Q: What does DFT-PBEsol give for calcium and titanium co-doped GaN, rocksalt phase, at 8.33% and 8.33% of the cation sites, respectively (fully relaxed, single Ga₄₀Ca₄Ti₄N₄₈ SQS) (remark: not checked against measurements)?
A: The unit-cell dimension a is 4.285 Å.

Q: What does r2SCAN-D4/SMD//B3LYP-D4 with 12 explicit outer waters give for the aqueous half-reaction [Sn(H2PO4)(OH)3(H2O)2] + 2 H⁺ + 2 e⁻ ⇌ [Sn(HPO4)(H2O)3] + 2 H2O (ligand, in any protonation state: phosphate) (remark: the method's mean absolute error on like measurements is 0.30 V)?
A: The standard redox potential (vs. SHE) is 0.11 V.

Task: estimate the DFT-r2SCAN result for an O vacancy with 2 neighboring O replaced by 2 N, near the a-Al₂O₃/a-InGaZnO₄ interface (z = 2.0 Å into amorphous Al₂O₃, with z = 0 at interface 1) (remark: one site in one model; the glass itself may hold the carrier; includes a wider rearrangement of the stack; the same calculation in HSE06 missed its lab check).
Answer: thermodynamic charge-state transition energy (+3/+1) measured from the valence band top of amorphous InGaZnO₄ 0.72 eV

Task: estimate the rev-vdW-DF2 result for scission of surface-bound CCHCHCCHC(C)O into surface-bound CCHCHCCHCO and a carbon adatom on Rh(211).
Answer: C–C distance at the transition state (breaking bond) 1.77 Å, imaginary frequency of the transition state (magnitude, rigid slab) 500 cm⁻¹, total net Bader charge of the adsorbed species in the TS geometry -1.35 e and change in forward activation energy on including zero-point energy -0.11 eV

Task: estimate the ωB97M-V/SMD//B3LYP-D4 with no outer waters result for [Cr(H₂O)₆]^3+ + C₃H₃N₂^- <=> [Cr(C₃H₄N₂)(OH)(H₂O)₄]^2+ + H₂O (aqueous) (ligand, in any protonation state: pyrazole) (remark: this method missed its lab check; the method's mean absolute error on like measurements is 8.1 log units).
Answer: log10 of the association constant at 25 °C 27.8 and ΔG° of reaction at 25 °C -158.8 kJ mol⁻¹

Task: estimate the DFT-HSE06 result for a substitutional fluorine impurity (F_O) in an amorphous oxide of In and Zn in the atomic ratio 1:2 (O site originally coordinated by four Zn atoms at 1.88, 1.92, 1.94 and 2.12 Å) (remark: a learned potential made the glass; not checked against measurements; one site in one model).
Answer: ΔE for filling V_O with ½F₂ (q = 0 → +1, EF = E_CBM, negative if favorable) -4.66 eV and ΔE for filling V_O with ½F₂ (q = +2 → +1, EF = E_CBM, negative if favorable) -3.87 eV

Q: What does DFT-r2SCAN give for the Σ41 (443)[1-10] symmetric tilt grain boundary in bcc Ta (remark: not checked against measurements; may depend on the cell's size)?
A: The work of separation W_sep to relaxed, clean crystal surfaces is 4.42 J/m2.

Q: What does transition-state theory on r2SCAN+rVV10 give for the reaction P (adatom) + Si (top layer) → P (top layer) + Si (adatom) (an adatom's exchange into the top layer) on clean Si(001)-2×1, strained by −3.0% in its plane (2.22 nm² cell) (remark: not checked against measurements)?
A: The log10(k/s⁻¹) at 400 °C is 4.8, the log10(k/s⁻¹) at 600 °C is 6.7, the log10(k/s⁻¹) at 800 °C is 7.9 and the log10(k/s⁻¹) at 1000 °C is 8.8.

Task: estimate the r2SCAN+rVV10 result for GaCl3 adsorbed on a full inhibitor layer of (dimethylamino)trimethylsilane (bound by SiMe3(NMe2) → SiC5H14N* + ½ H2; 2.0 per nm²) on bare Mo(110) (1.54 nm² cell) (remark: not checked against measurements).
Answer: ΔE_ads for the molecularly adsorbed state (negative = stable) -2.13 eV

Q: What does r2SCAN+rVV10 give for the reaction O-H* + ZrCp(NMe2)3 → O-Zr(C5H5)(NMe2)2* + HNMe2 (with further changes of bonds; ZrCp(NMe2)3 = (cyclopentadienyl)tris(dimethylamido)zirconium) on OH-terminated amorphous SiO₂ (4.1 OH nm⁻²) (surface cell area 1.45 nm²) (remark: one patch of a glass that a learned potential made; other bonds change too; the slab has a lower form)?
A: The Zr–O bond length of the newly formed bond in the product is 1.97 Å.

Q: What does HSE06 on r2SCAN geometries give for an O atom (bonded to 1 Ga and 3 Zn; 3.54 Å from the defect) at an O vacancy holding one H (charge -1; as H on metal; the missing O was bonded to 1 In, 1 Ga and 1 Zn; nearest metals Ga at 1.7 Å, In at 2.1 Å, Zn at 2.5 Å, Ga at 2.9 Å and Ga at 3.1 Å) in amorphous In-Ga-Zn-O (In:Ga:Zn = 1:2:1) (remark: such values missed their lab check; a learned potential made the glass; it may ionize in a larger cell; metals trap two of the electrons, and in HSE06 such forms are almost never as stable as charge +1)?
A: The NQCC C_Q for ¹⁷O is -3.44 MHz.

Q: What does CCSD(T)//ωB97X-D3(BJ) give for the gas-phase dissociative ionization e⁻ + SbH2(NMe2) → SbH(NMe2) + H⁺ + 2 e⁻ (remark: not checked against measurements)?
A: The thermodynamic threshold energy at 0 K is 16.26 eV.

Task: estimate the DFT-HSE06 result for Cu on Si's site in diamond cubic Si [Fd-3m] (charge -2, spin 1/2, about Cs symmetry, nucleus: Cu with 4 Si at 2.27 to 2.31 Å, part of the defect, 2.31 Å from the atom with the most spin).
Answer: atomic spin population (Voronoi partitioning) 0.216 electrons, atomic s spin population ρs (PAW sphere) -0.001 electrons, p-projected spin magnetization within the atom's PAW sphere 0.035 electrons and Nd↑ − Nd↓ in the atom's PAW sphere 0.085 electrons

Task: estimate the ωB97M-V//ωB97X-D3(BJ) result for dissociative electron attachment to gas-phase CrO₂Cl(NH₂) yielding Cl⁻ and CrO₂(NH₂) (remark: not checked against measurements; unsure, as CCSD(T) disagrees; the double hybrid and the other functionals disagree).
Answer: thermodynamic threshold energy at 0 K -0.71 eV

Q: What does DFT-r2SCAN give for a Ga atom (bonded to 4 O; 3.66 Å from the defect) at an O vacancy (charge 0; the missing O was bonded to 2 In and 1 Ga; nearest metals In at 1.4 Å, Ga at 1.7 Å, In at 2.2 Å, Ga at 3.7 Å and Ga at 3.7 Å) in InGaZnO₄ (amorphous) (remark: not checked against measurements; a learned potential made the glass; with the core hole its sign may differ)?
A: The initial-state Ga 1s core-level binding energy shift relative to the Ga average in the defect-free film is 0.12 eV and the initial-state Ga 1s core-level shift (CLS) from the same atom's binding energy in the pristine structure is 0.04 eV.

Q: What does r2SCAN-D4//ωB97X-D3(BJ) give for the gas-phase dissociative ionization e⁻ + ZnH(SiH3) → Zn(SiH3) + H⁺ + 2 e⁻ (remark: not checked against measurements)?
A: The thermodynamic threshold energy at 0 K is 16.77 eV.